At the LAK + defect scattering theory level, a native Mo interstitial (Mo$_\text{i}$) in moly disilicide [I4/mmm, No. 139] (remark: not checked against measurements; only the initial slope, as a whole at.% may add far less; a host atom left its site as it relaxed; may not be converged with the cell's size) shows a residual resistivity in the dilute limit (averaged over directions) of 241 μΩ cm per at.%. At the detailed balance with unit sticking on optB88-vdW//rev-vdW-DF2 level, CH3CH(CH3)CH3 adsorbed on N/Ti-terminated TiN(100) (remark: the same calculation in rev-vdW-DF2 missed its lab check on binding energies) shows a log10 of the desorption rate constant in s⁻¹ (200 °C) of 10.1, a log10 of the desorption rate constant in s⁻¹ (300 °C) of 10.9 and a log10 of the desorption rate constant in s⁻¹ (400 °C) of 11.4. According to PBEsol ΔSCF on HSE06 geometries, a Si atom (bonded to 4 C at 1.80 to 1.92 Å; 1.8 Å from the defect's centre; 1.3 Å into the 4H-SiC from the interface at the C face (000-1) of 4H-SiC) at a C dangling bond (backed by three Si) (charge -1; 0.8 Å into the 4H-SiC from the interface at the C face (000-1) of 4H-SiC) in a stack of polar-face SiO$_{2}$/4H-SiC interface model 4 (remark: atoms' shifts narrowly missed their lab check; one small model of the interface; the frozen core made Si's shifts 12% too large in test molecules) has a core-level Si 2p binding-energy shift (relative to the same atom without the defect) of -0.91 eV, an initial-state part of the Si 2p shift (relative to the same atom without the defect) of -0.87 eV and a final-state (screening) part of the Si 2p shift (relative to the same atom without the defect) of -0.04 eV. According to r2SCAN+rVV10, a free-standing (100) film of 6 cation layers cut from antipolar orthorhombic (Pbca) ZrO2 (indexed on a 10.1 × 5.3 × 5.1 Å cell, with 3 H2O taken up on each face per 27 Å² cell) (remark: not checked against measurements; some molecules are loosely bound and turn easily; sensitive to the arrangement of H; the k-mesh can miss a band edge) has an electron affinity (from the bulk band edge, mean of both faces) of 2.13 eV. At the HSE06 level, a vacant O site (Va$_\text{O}$) in hafnium(IV) silicate [I4$_{1}$/amd, No. 141] (total magnetic moment 1 μB for q = +1 and 0 μB for q = 0) (remark: one charge is never the lowest (negative U); such energies were too low in their lab check) shows a vertical emission energy if radiative (electron capture at charge +1) of 2.72 eV, a vertical photoionization energy (electron release from charge 0) of 5.65 eV, a vertical emission energy if radiative (hole capture at charge 0) of 1.60 eV and a vertical photoionization energy (hole release from charge +1) of 4.52 eV. According to HSE06 on r2SCAN geometries, an O atom (bonded to 2 In and 2 Zn; 3.23 Å from the defect) at an O vacancy (charge 0; the missing O was bonded to 1 Ga and 2 Zn; nearest metals Ga at 1.5 Å, Zn at 1.7 Å, Zn at 1.9 Å, Ga at 2.7 Å and Ga at 2.7 Å) in amorphous InGaZnO$_{4}$ cooled from the melt at 270 K/ps (remark: such values missed their lab check; a learned potential made the glass; includes a lasting rearrangement of the glass) has a quadrupole coupling C_Q of ¹⁷O of 3.19 MHz. According to scalar-relativistic CCSD(T), an isolated system of one neutral sodium atom and one neutral strontium atom (lowest potential curve found, separated-atom asymptote set to zero) (remark: not checked against measurements) has an interaction energy (0.3 Å apart) of 3283.0 eV, an interaction energy (0.35 Å apart) of 2238.1 eV, an interaction energy (0.4 Å apart) of 1589.1 eV, an interaction energy (0.45 Å apart) of 1169.8 eV, an interaction energy (0.5 Å apart) of 883.2 eV and an interaction energy (0.6 Å apart) of 512.0 eV. At the optB88-vdW//rev-vdW-DF2 level, the surface reaction C5H4(C2H5)* + O* → cyclo[C(CH$_{2}$CH$_{2}$)CHCHCHCH]* + OH* on the (110) facet of Mo (remark: the same calculation in rev-vdW-DF2 missed its lab check) shows an activation barrier from the separately adsorbed reactants of 1.46 eV. At the PBEsol + spin-orbit coupling + Landauer transport level, W segregated at the fcc Ir Σ5 (210)[001] symmetric tilt GB (substitutional at Ir site, 1.21 solute atoms/nm²) (remark: the same calculation in r2SCAN missed its lab check on pure metals' clean boundaries; may not be converged) shows a specific resistance added to the clean boundary's of 0.070 fΩ m², a specific resistance of 0.566 fΩ m², a mean electron reflection probability of 52.5 % and a Landauer conductance per area of 0.9281 ×10¹⁵ S/m². At the transition-state theory on r2SCAN+rVV10 level, bis(ethylcyclopentadienyl)ruthenium adsorbed on a full inhibitor layer of butylphosphonic acid (bound by BuPO3H2 + H* → PC4H10O3* + H2; 5.1 per nm²), less one molecule per cell, on Si(100)-(2×1) with two H per dimer, one on each dimer atom (1.18 nm² periodic slab model) (remark: not checked against measurements; with estimated vibrations) shows a Arrhenius activation energy of molecular desorption (250 °C) of 0.65 eV, a log10 of the prefactor of molecular desorption in s⁻¹ (250 °C) of 18.2, a log10 of the rate constant of molecular desorption in s⁻¹ (150 °C) of 10.5, a log10 of the rate constant of molecular desorption in s⁻¹ (250 °C) of 12.0 and a log10 of the rate constant of molecular desorption in s⁻¹ (350 °C) of 13.0. At the HSE06 on r2SCAN+rVV10 geometries level, monoclinic (P21/c) ZrO2 with Gd on 3.12% of the cation sites and Nb on 3.12% of the cation sites (stress-free, one quasi-random Zr30GdNbO64 cell) (remark: not checked against measurements) shows an energy relative to the polar Pca21 phase of -56.5 meV per formula unit. According to r2SCAN, a Zn atom (bonded to 5 O at 1.94 to 2.49 Å) in a-InGaZnO (In:Ga:Zn = 3:1:2) (defect-free quenched configuration #6) (remark: such values missed their lab check; a learned potential made the glass) has a quadrupole coupling C_Q of ⁶⁷Zn of -14.0 MHz and a field-gradient asymmetry η of 0.79. According to PBEsol, substitutional F (F_Si) in the off-centre configuration in titanium disilicide [Cmcm, No. 63] (Si 4c site with nearest-neighbor Si at 2.38 Å) (remark: not checked against measurements) has a formation energy relative to that of F's most stable site (extreme Ti-rich limit, where a native defect costs no energy) of 0.00 eV, a formation energy relative to that of F's most stable site (extreme Si-rich limit, where a native defect costs no energy) of 1.13 eV and a formation energy relative to that of F's most stable site (chemical potentials midway between their two extremes) of 0.00 eV. According to r2SCAN, a native Pd interstitial (Pd$_\text{i}$) in PdAl [P2$_{1}$3, No. 198] (remark: not checked against measurements) has an effective formation energy (stoichiometric crystal at 300 °C) of 3.42 eV. At the one-shot HSE06 on r2SCAN+rVV10 orbitals and geometries level, c-CeO$_{2}$(111) (fluorite, Fm-3m, free-standing slab, 5 cation layers) (before adsorption) (remark: not checked against measurements) shows a surface energy (mean of both faces) of 0.80 J/m2 and an energy relative to the bulk cubic (fluorite, Fm-3m) phase of 255.6 meV per cation. At the r2SCAN+rVV10 level, Mo(CO)6 adsorbed on a full inhibitor layer of CF3COOH (bound by CF3COOH + NH2* → C2O2F3* + NH3; 3.4 per nm²), less one molecule per cell, on amorphous Si3N4 with 4.3 NH2 and 4.3 NH per nm² (1.16 nm² cell) (remark: not checked against measurements; one patch of a glass that a learned potential made; the slab has a lower form) shows a molecular adsorption energy (negative if bound) of -0.69 eV. According to HSE06-D3(BJ)//r2SCAN+rVV10, the reaction O-H* + Ru(tmm)(CO)3 → O-Ru(CO)3(tmm·H)* (Ru(tmm)(CO)3 = tricarbonyl(trimethylenemethane)ruthenium) at a full inhibitor layer of bis(dimethylamino)dimethylsilane (bound by SiMe2(NMe2)2 + H* → SiC4H12N* + C2H7N; 2.0 per nm²), less one molecule per cell, on amorphous TiO$_{2}$ with 4.1×10¹⁴ OH/cm² (1.46 nm² periodic slab model) (remark: not checked against measurements; one patch of a glass that a learned potential made) has a transition-state energy (relative to the separated reactants) of 0.40 eV, an activation barrier (from the adsorbed state) of 1.29 eV, a shift of the transition-state energy by the inhibitor (inhibited less uninhibited surface, each at its best site) of 0.18 eV and a reaction energy (from the separated reactants to the adsorbed products) of -0.78 eV. At the r2SCAN level, an O atom (bonded to 4 In; 3.05 Å from the defect) at an O vacancy holding one H (charge -1; as H on metal; the missing O was bonded to 3 In; nearest metals In at 1.8 Å, In at 1.9 Å, In at 2.1 Å, Ga at 3.5 Å and In at 3.7 Å) in a-InGaZnO (In:Ga:Zn = 3:1:1) (remark: not checked against measurements; a learned potential made the glass; it may ionize in a larger cell; metals trap two of the electrons, and in HSE06 such forms are almost never as stable as charge +1; without the cell's charged background, about 0.2 eV higher per unit of positive charge; with the core hole its sign may differ) shows an initial-state O 1s binding-energy shift (relative to its element's mean in the defect-free film) of 0.34 eV and an initial-state O 1s binding-energy shift (relative to the same atom without the defect) of 0.07 eV. According to LDA, (Al, Ta) co-doped monoclinic HfO$_{2}$ (P21/c) with 3.12% Al and 3.12% Ta on the cation sites (fully relaxed, single Hf$_{30}$AlTaO$_{64}$ SQS) (remark: not checked against measurements) has a mean optical permittivity of 4.99. At the DD-PBE0 on HSE06 geometries level, a Zn-for-Ga substitution (Zn$_\text{Ga}$) in β-gallium sesquioxide [C2/m, No. 12] (charge +1, spin 1, on the Ga site with 4 O at a mean 1.84 Å, about Cs symmetry, nucleus: Ga with 4 O at 1.82 to 1.87 Å, 3.22 Å from the atom with the most spin, mean of 2 alike) shows a quadrupole coupling eQVzz/h of ⁶⁹Ga of 20.8 MHz and a net spin on the atom (in its Voronoi cell) of -0.003 electrons. At the TASK level, hydrogen interstitial close to the amorphous Al$_{2}$O$_{3}$/amorphous InGaZn$_{4}$O$_{7}$ interface (z = 6.9 Å into a-InGaZn$_{4}$O$_{7}$ (z = 0 at interface 2), nearest bonded atoms 1 O at q = +1, 1 In and 1 Zn at q = -1) (remark: one site in one model; shallow levels aren't counted; includes a wider rearrangement of the stack) shows a stable charge with the Fermi level at the VBM of amorphous InGaZn4O7 of 1 e and a stable charge with the Fermi level at the CBM of amorphous InGaZn4O7 of -1 e. At the r2SCAN+rVV10//rev-vdW-DF2 level, the reaction Rh(EtCp)* → Rh(cyclo[C(CHCH3)CHCHCHCH])* + H* on Rh(111) precovered with 3.0 I per nm² (periodic surface cell of 1.01 square nanometres) (remark: the same calculation in rev-vdW-DF2 missed its lab check on clean surfaces' barriers; the slab's lower magnetic state isn't used) shows an activation barrier from the adsorbed reactant of 0.84 eV, a reverse activation barrier from the separately adsorbed products of 1.13 eV and an energy of the transition state less that on the clean surface, both relative to the gas of 0.19 eV. According to ωB97M-V//ωB97X-D3(BJ), the gas-phase dissociative electron attachment e⁻ + Mo(NtBu)2Br2 → Mo(NtBu)Br2 + NtBu⁻ (remark: not checked against measurements; the double hybrid and the other functionals disagree) has a thermochemical threshold energy at 0 K of 3.91 eV. At the ωB97M-V//ωB97X-D3(BJ) level, InHI⁺ → I⁺ + InH in the gas phase (remark: not checked against measurements) shows a dissociation energy at 0 K of 4.82 eV.